First-principles data

[r2SCAN+U] triclinic NaFeAs2O7 (#2): net magnetic moment μ = 0.0 μ_B/atom
[DFT-r2SCAN] monoclinic TlBa2W2ReO12 (#15): V/N = 17 Å³/atom
[DFT-r2SCAN] tetragonal Li4CaCr3O12 (#122): V/N = 11 Å³/atom
[DFT-r2SCAN] Rb2SnO2 (P212121): E_form = -1.5 eV atom⁻¹
[r2SCAN+rVV10] monoclinic Ag2CdSiTe3Se (#8): bulk modulus = 47 GPa
[RPBE] Dy3Ni13B2 (P6/mmm), (0001) surface: energy of nitrogen adsorption with the revised Perdew–Burke–Ernzerhof (RPBE) functional = -0.36 eV
[DFT-PBEsol] Cs2Na10Pt13Cu10 (C2/m): V/N = 19 Å³/atom
[DFT-r2SCAN] trigonal Nd12Al3Zr2N12 (#164) (remark: 4f moments left out): net magnetic moment μ = 0.0 μ_B/atom